{"formula": "rhombohedral Ge2Si5C5Sn2", "sg": "R3m, no. 160", "xc": "r²SCAN", "density of states within about 0.4 eV of the Fermi level [states/eV per atom]": 0.117}
{"formula": "TiNbMoCu", "sg": "Pmmm", "case": "+0.5% biaxial strain in the (001) plane", "xc": "BLYP", "density of states within about 0.4 eV of the Fermi level [states/eV per atom]": 0.887}
{"formula": "monoclinic strontium cobalt nickel phosphide (SrCoNiP2)", "sg": "C2, no. 5", "xc": "r²SCAN", "density of states within about 0.4 eV of the Fermi level [states/eV per atom]": 0.568, "spin polarisation near the Fermi level [%]": 1.22, "largest spin moment on one atom [μB]": 1.127, "energy relative to the I-4m2 order [meV/atom]": -3.298}
{"formula": "hexagonal scandium phosphide (Sc7P3)", "sg": "P63mc, no. 186", "xc": "LDA", "density of states within about 0.4 eV of the Fermi level [states/eV per atom]": 1.058}
{"formula": "V4Pd5Pt3", "sg": "C2", "xc": "LDA", "density of states within about 0.4 eV of the Fermi level [states/eV per atom]": 0.815}
{"formula": "orthorhombic tantalum aluminum oxide (TaAl2O4)", "sg": "Imma, no. 74", "case": "on the lattice of TaGa2O4", "xc": "GGA-PBEsol", "density of states within about 0.4 eV of the Fermi level [states/eV per atom]": 0.518}
{"formula": "Mn2Cu9Sb", "sg": "P4/mmm", "xc": "r²SCAN", "density of states within about 0.4 eV of the Fermi level [states/eV per atom]": 0.349, "spin polarisation near the Fermi level [%]": -32.78, "largest spin moment on one atom [μB]": 4.004}
{"formula": "trigonal Mn-Co-Ga compound MnCo3Ga2", "sg": "P-3m1, no. 164", "case": "at 3 GPa", "xc": "OFR2", "density of states within about 0.4 eV of the Fermi level [states/eV per atom]": 0.615, "spin polarisation near the Fermi level [%]": 34.13, "largest spin moment on one atom [μB]": 2.950}
{"formula": "orthorhombic Mg-Ga compound Mg2Ga", "sg": "Pnma, no. 62", "xc": "r2SCAN+rVV10", "density of states within about 0.4 eV of the Fermi level [states/eV per atom]": 0.287}
{"formula": "trigonal TaW3Se7Te", "sg": "P3m1, no. 156", "xc": "PBEsol+SOC", "density of states within about 0.4 eV of the Fermi level [states/eV per atom]": 0.254}
{"formula": "cubic nickel silver selenide (Ni4AgSe8)", "sg": "F-43m, no. 216", "case": "+2.4% uniaxial strain along [111], other dimensions held", "xc": "r2SCAN+rVV10", "density of states within about 0.4 eV of the Fermi level [states/eV per atom]": 0.552, "energy relative to the unstrained cell [meV/atom]": 3.481, "uniaxial stress, positive in tension [GPa]": 2.343}
{"formula": "GeIn4STe6", "sg": "P-3m1", "case": "-2% biaxial strain in the (0001) plane", "xc": "r2SCAN+rVV10", "density of states within about 0.4 eV of the Fermi level [states/eV per atom]": 0.266, "energy relative to the unstrained cell [meV/atom]": 6.843, "mean in-plane stress, positive in tension [GPa]": -1.835}
{"formula": "Sc3SiN2", "sg": "P63/mmc", "case": "at 6 GPa", "xc": "r²SCAN", "density of states within about 0.4 eV of the Fermi level [states/eV per atom]": 0.189}
{"formula": "tetragonal Ba3Sc2Cr2As2O5", "sg": "I4/mmm, no. 139", "xc": "r²SCAN", "density of states within about 0.4 eV of the Fermi level [states/eV per atom]": 0.265, "largest spin moment on one atom [μB]": 3.449}
{"formula": "trigonal Cd2Be6S5Te3", "sg": "P3m1, no. 156", "xc": "GGA-PBEsol", "density of states within about 0.4 eV of the Fermi level [states/eV per atom]": 0.083}
{"formula": "trigonal Ta-W-Mo compound Ta2W9Mo", "sg": "P-3m1, no. 164", "case": "-1.6% biaxial strain in the (11-20) plane", "xc": "r²SCAN", "density of states within about 0.4 eV of the Fermi level [states/eV per atom]": 0.368, "energy relative to the unstrained cell [meV/atom]": 13.92, "mean in-plane stress, positive in tension [GPa]": -8.794}
{"formula": "monoclinic Hf2Zr2Se7Te", "sg": "Cm, no. 8", "case": "at 6 GPa", "xc": "vdW-DF-cx", "density of states within about 0.4 eV of the Fermi level [states/eV per atom]": 0.187}
{"formula": "orthorhombic Ni-Pd-In compound NiPd8In5", "sg": "Amm2, no. 38", "xc": "r2SCAN+rVV10", "density of states within about 0.4 eV of the Fermi level [states/eV per atom]": 0.428}
{"formula": "C14 Laves phase URe2", "xc": "rMS-RPBEl", "density of states within about 0.4 eV of the Fermi level [states/eV per atom]": 1.709}
{"formula": "trigonal zirconium niobium magnesium carbide (Zr3NbMg2C2)", "sg": "P3m1, no. 156", "case": "P3m1 order with 17% unlike pairs", "xc": "HSE03", "density of states within about 0.4 eV of the Fermi level [states/eV per atom]": 0.598}
{"formula": "trigonal NbMo3SSe7", "sg": "P3m1, no. 156", "case": "+0.8% biaxial strain in the (0001) plane", "xc": "rVV10", "density of states within about 0.4 eV of the Fermi level [states/eV per atom]": 0.251, "energy relative to the unstrained cell [meV/atom]": 1.643, "mean in-plane stress, positive in tension [GPa]": 1.513}
{"formula": "hexagonal Hf-Co-Al compound Hf2CoAl3", "sg": "P63/mmc, no. 194", "xc": "HSE", "density of states within about 0.4 eV of the Fermi level [states/eV per atom]": 0.436, "spin polarisation near the Fermi level [%]": 15.00, "largest spin moment on one atom [μB]": 1.842}
{"formula": "monoclinic HfTi2PdNi3As4", "sg": "Pm, no. 6", "xc": "vdW-DF", "density of states within about 0.4 eV of the Fermi level [states/eV per atom]": 0.402}
{"formula": "tetragonal yttrium ruthenium silicide (YRu4Si6)", "sg": "I-42m, no. 121", "xc": "GGA-PBEsol", "density of states within about 0.4 eV of the Fermi level [states/eV per atom]": 0.363}